| Compound | Space group | System | Functional | Theoretical E_gap [eV] |
|---|---|---|---|---|
| CuAg5(010) surface | Cm, no. 8 | 7.1 Å slab | PBEsol | 0.0 |